Calculated properties

the (1 0 1) HfTi2Al4 surface (space group I4/mmm) (slab thickness = 16.6 Å) was studied in PET-OMAD-S (machine-learned potential), where its surface energy equals 1.79 J/m².

Within HISS, Zn11CdS2Se10 (space group P1) (intermediate pair configuration) (remark: doubtful: it includes the strain energy of another functional's geometry) is found to have an interaction energy of the pair (negative for attraction) of -0.106 eV.

Within DFT-LDA, lead scandium tantalate (space group Pmm2) is found to have a computed widest gap near the Fermi level of 2.399 eV and a computed gap between filled and empty levels of 2.399 eV.

Within r²SCAN+SOC, the (001) surface of TaRh2 (space group Cmcm) (9.7 Å film) is found to have a work function of 4.64 eV.